DD-RSH-CAM predicts that Na at the Pb position in galena (PbS) (remark: this method missed its lab check) has a highest stable charge of 0.00 e and a lowest stable charge of -1 e.

harmonic transition-state theory on rev-vdW-DF2 predicts that the reaction AlH3(N(CH3)3)* → AlH2(N(CH3)3)* + H* on Al-terminated γ-TiAl(110) precovered with 8.8 CH3 per nm² (supercell area of 1.37 nm²) (remark: this method missed its lab check on clean surfaces' barriers; the surface itself rearranges; counts from the reactant's rearranged layer; the search may have missed a lower arrangement of the layer; may include a further rebuilding of the surface; the layer is metastable; may be too fast, as any rise to the separated fragments isn't counted) has a log10 of the reaction probability per collision from the gas (300 °C, if the layer doesn't block it) of -0.1.

r2SCAN molecular dynamics gives one impact of a neutral 50 eV Ar atom on Si(111) carrying a monolayer of CH3, one on every top Si (normal incidence, trajectory passing 1.03 Å from a H atom 2.3 Å above the top and 1.30 Å from a H atom 2.3 Å above the top, slab at 0 K, depth measured down from the host's highest atom, negative above it) (remark: the slab is thin for this impact; one trajectory, not a mean) a depth of the projectile (at 0.8 fs) of -5.07 Å, a depth of the projectile (at 5 fs) of -4.42 Å, a depth of the projectile (at 9.2 fs) of -3.77 Å, a depth of the projectile (at 13.5 fs) of -3.12 Å, a depth of the projectile (at 18 fs) of -2.49 Å and a depth of the projectile (at 22.7 fs) of -1.87 Å.

r2SCAN with a full core hole predicts that an O atom (neighbours Zn at 1.98 Å (which has 4 O), In at 2.03 Å (6 O), In at 2.06 Å (5 O)) in amorphous In-Ga-Zn oxide (In:Ga:Zn = 5:1:6) (defect-free, quenched sample 5, 1 eV broadening, energy scale calibrated to ZnO's measured peak) (remark: such values missed their lab check; a learned potential made the glass) has an onset of the O K-edge absorption (where the cross-section reaches 0.25 Mb) of 530.82 eV, a centroid of the O K-edge absorption (over 528 to 548 eV) of 538.60 eV, a peak energy of the O K-edge absorption (1st of 3 peaks) of 533.4 eV, a peak energy of the O K-edge absorption (2nd of 3 peaks) of 536.7 eV and a peak energy of the O K-edge absorption (3rd of 3 peaks) of 538.5 eV.

detailed balance with unit sticking on r2SCAN+rVV10//rev-vdW-DF2 predicts that IrF3/Ir(100) (remark: the same calculation in rev-vdW-DF2 missed its lab check on binding energies) has a log10 of the desorption rate constant in s⁻¹ (200 °C) of -32.0, a log10 of the desorption rate constant in s⁻¹ (300 °C) of -23.3 and a log10 of the desorption rate constant in s⁻¹ (400 °C) of -17.2.

harmonic transition-state theory on rev-vdW-DF2 gives the reaction Ru(C6H6)(chd)* → Ru(C6H6)* + chd* on Ru(10-15) precovered with 5.9 NH per nm² (1.69 nm² cell, chd: 1,3-cyclohexadiene) (remark: this method missed its lab check on clean surfaces' barriers; the layer rearranges into a higher form than its reference, and a lower one may exist; the barrier may be far too high, as the path may not begin at the reactant's lowest pose; the search may have missed a lower arrangement of the layer; DFT didn't follow the whole path; may be too fast, as any rise to the separated fragments isn't counted) a log10 of the forward rate constant in s⁻¹ (200 °C) of 2.8, a log10 of the forward rate constant in s⁻¹ (300 °C) of 4.5 and a log10 of the forward rate constant in s⁻¹ (400 °C) of 5.7.

DD-RSH-CAM gives Mo at the Zr position in monoclinic ZrO2 [P21/c, no. 14] (remark: this charge state isn't settled) a distance from the Mo atom to its nearest neighbour, O (charge +2) of 1.78 Å, a displacement of the Mo atom from the lattice site (charge +2) of 0.08 Å, a distance from the Mo atom to its nearest neighbour, O (charge +1) of 1.87 Å, a displacement of the Mo atom from the lattice site (charge +1) of 0.07 Å, a distance from the Mo atom to its nearest neighbour, O (charge 0) of 2.01 Å and a displacement of the Mo atom from the lattice site (charge 0) of 0.04 Å.

r2SCAN with HSE06 band edges gives C at the O position in Cu2O [Pn-3m, no. 224] (remark: spin-orbit coupling matters here, and is left out; a charge may not be stable) a transition level above valence band (+1/0) of 0.53 eV and a transition level below conduction band (+1/0) of 1.51 eV.